formula; symmetry; case; functional; remark; result
the reaction Sc(acac)3(g) + 3 [Al(N(CH3)2)3]2(g) → Al3Sc(s) + 3 Al(N(CH3)2)2(acac)(g) + 12 CH3NCH2(g) + 6 H2(g); -; acac: acetylacetonate; RPBE//rev-vdW-DF2; this method missed its lab check, putting depositions too far uphill; "electronic reaction energy 15.45 eV; reaction free energy with each gas at 1 bar (200 °C) 0.16 eV; reaction free energy with each gas at 1 bar (300 °C) -2.53 eV; reaction free energy with each gas at 1 bar (400 °C) -5.24 eV"
InP; F-43m, #216; under equibiaxial tensile strain in the (100) plane, relaxed along the normal; r2SCAN meta-GGA; -; "distance between the In-P neighbours that the load stretches most (at 22% biaxial strain) 2.746 Å; distance between the In-P neighbours that the load stretches most (at 23% biaxial strain) 2.752 Å; distance between the In-P neighbours that the load stretches most (at 24% biaxial strain) 2.707 Å"
HfO₂ on the In-terminated (001) face of InP; -; "O atom (bonded to 2 Hf at 1.90 to 2.02 Å with an angle of 120°; 4.6 Å into the amorphous HfO2 from the interface) in a stack"; r2SCAN ΔSCF on HSE06 geometries; "atoms' shifts narrowly missed their lab check; one small model of the interface"; core-level O 1s binding-energy shift (relative to the mean line inside the amorphous HfO2) -0.87 eV
amorphous ternary oxide containing gallium and zinc in a mole ratio of 5 to 1; -; "Zn atom (bonded to 3 O; to 4 O without the defect; 3.97 Å from the defect) at an O vacancy holding one H (charge +1; as H on metal; the missing O was bonded to 3 Ga; nearest metals Ga at 1.7 Å, Ga at 1.8 Å, Ga at 2.2 Å, Ga at 3.5 Å and Ga at 3.5 Å)"; r2SCAN meta-GGA; "not checked against measurements; a learned potential made the glass; without the cell's charged background, about 0.2 eV higher per unit of positive charge; with the core hole its sign may differ"; "initial-state Zn 1s binding-energy shift (relative to its element's mean in the defect-free film) 0.41 eV; initial-state Zn 1s binding-energy shift (relative to the same atom without the defect) 0.47 eV"
amorphous Al₂O₃ surface with 7.2 F atoms per nm²; -; tricarbonyl(trimethylenemethane)ruthenium adsorbed, simulation cell cross-section 1.11 nm²; transition-state theory on HSE06-D3(BJ)//r2SCAN+rVV10; "not checked against measurements; one patch of a glass that a learned potential made; the slab has a lower form"; "Arrhenius activation energy of molecular desorption (250 °C) 1.01 eV; log10 of the rate constant of molecular desorption in s⁻¹ (150 °C) 5.8; log10 of the rate constant of molecular desorption in s⁻¹ (250 °C) 8.1; log10 of the rate constant of molecular desorption in s⁻¹ (350 °C) 9.6; log10 of the rate constant of molecular desorption in s⁻¹ (450 °C) 10.7"
gaseous GeMeI; -; name: iodo(methyl)germanium; r2SCAN-D4//ωB97X-D3(BJ); not checked against measurements; "vertical ionization energy 8.50 eV; adiabatic ionization energy 8.27 eV; adiabatic electron affinity 1.39 eV"
Ir(111) (clean surface); -; "C atom (in CO; bonded to O, and to Ir of the surface; one of 2 alike) of reacted Mo(CO)6 (split into C4MoO4 (on Ir) and 2 × CO (on Ir)), adsorbed at a surface density of 0.98 × 10¹⁴ per cm²"; RPBE ΔSCF on r2SCAN+rVV10 geometries; "not checked against measurements; other products may be lower"; core-level C 1s binding-energy shift (relative to C bonded to O and Mo in gaseous hexacarbonylmolybdenum, after adding the adsorbate-free surface's work function) -1.78 eV
product complex of the gas-phase reaction Ru(cyclo[CHCHCHCHN])(EtCp) + SiH(NH2)3 → RuH(EtCp) + Si(NH2)3(cyclo[NCHCHCHCH]); -; "singlet; second reactant: a molecular model of a hydride on nitride; surface modeled: silicon nitride"; PBE0-D3(BJ)//ωB97X-D3(BJ); not checked against measurements; enthalpy at 298 K relative to the separated reactants 13.9 kJ/mol
In-Ga-Zn-O in the amorphous phase, cation composition In:Ga:Zn = 4:1:1; -; -; r2SCAN meta-GGA; a learned potential made the glass; "share of linked metal-oxygen polyhedra that share a corner 72 %; share of linked metal-oxygen polyhedra that share an edge 26 %; share of linked metal-oxygen polyhedra that share a face 1 %"
TiSi₂; Fddd, #70; Co dissolved, chemical potentials bounded by the elemental phases or spontaneous vacancy formation, competing compounds not considered; RPBE on r2SCAN geometries; not checked against measurements; "equilibrium activation energy of diffusion as an interstitial, from its most stable site (Ti-rich) 2.01 eV; equilibrium activation energy of diffusion as an interstitial, from its most stable site (Si-rich) 2.40 eV"
hydroxylated rutile SnO2(110), with 4.7 terminal OH and 4.7 bridging OH per nm², after adsorbing 3.1 HCl per nm²; -; 1.29 nm^2 surface supercell; r2SCAN+rVV10; sensitive to the slab's thickness; "mean Bader charge before the modification (surface Sn bonded to 1 Cl of the added atoms) 2.60 e; mean Bader charge after the modification (surface Sn bonded to 1 Cl of the added atoms) 2.54 e; mean length of the intact back bonds to O before the modification (surface Sn bonded to 1 Cl of the added atoms) 2.078 Å; mean length of the intact back bonds to O after the modification (surface Sn bonded to 1 Cl of the added atoms) 2.074 Å"
MoOCl₄ precursor or reactant on a fluorinated monoclinic HfO₂(-111) surface with 18.3 fluorine atoms per nm²; -; non-dissociative adsorption, θ = 0.76 nm⁻²; RPA@PBEsol//r2SCAN+rVV10; "not checked against measurements; the surface is metastable, as it has a lower form"; adsorption energy (negative if bound) -0.62 eV
W; Im-3m, #229; under uniaxial strain perpendicular to (100), in-plane lattice parameters fixed; RPBE; -; "true tensile stress (at 1.2% tensile strain) 5.87 GPa; true tensile stress (at 3% tensile strain) 13.7 GPa; true tensile stress (at 6% tensile strain) 24.3 GPa; true tensile stress (at 9% tensile strain) 32.5 GPa; true tensile stress (at 12% tensile strain) 38.6 GPa; true tensile stress (at 15% tensile strain) 42.5 GPa"
bare anatase TiO₂(101) slab; -; ordered monolayer of the thiol C6H6S (R-SH → RS* + H*, R = phenyl, H* on a surface anion), molecules packed at 3.45 per nm², 2 to a cell; rev-vdW-DF2; "this kind of calculation missed its lab check; such tilts were far too large"; mean tilt of the tails from the surface normal 51.5 degrees
the transition state of the gas-phase ligand exchange CoCp2 + AlCl3 → CoCpCl + AlCpCl2; -; doublet path, step 2 of 2; ωB97X-D3(BJ); spin-contaminated; "magnitude of the imaginary frequency 78 cm-1; Co-Cl distance (additional bond between the two reactants) 2.51 Å; Co-Cl Mayer bond order (additional bond between the two reactants) 0.35; total Hirshfeld charge on the first reactant's atoms 0.12 e; net spin population on the first reactant's atoms 0.96"
adsorbed CHCCH on Al-terminated RuAl(100); -; -; rev-vdW-DF2; -; "shortest bond from adsorbate C to surface Al 2.08 Å; C-H bond length within the adsorbate 1.09 Å; C-C bond length within the adsorbate 1.32 Å"